Computed values

## adsorbed cyclo-C(CC)CCHCHCHCH on the (10-15) surface of ruthenium
RPBE//rev-vdW-DF2 results
remark: the same calculation in rev-vdW-DF2 missed its lab check
formation energy ΔEf with respect to gaseous CH4 and H2: 10.12 eV

## atomic H adsorbed on Mo(110) precovered with 2.3 PhEt per nm², 1.75 nm² cell, PhEt: ethylbenzene
RPBE//rev-vdW-DF2 results
remark: the same calculation in rev-vdW-DF2 missed its lab check on clean surfaces
formation energy E_f with respect to gaseous H2: -0.50 eV

## fluorine incorporated in place of oxygen in a low-density amorphous InGaZnO4 network (mass density 5.53 g/cm³), O site, bond lengths before defect formation: 1.81 Å to Ga, 1.92 Å to Zn, 2.13 Å to In, εF at CBM, vs. ½F2 and ½O2
HISS results
remark: a learned potential made the glass; not checked against measurements; one site in one model
E_form, charge state +1: -0.03 eV
E_form, charge state -1: 0.02 eV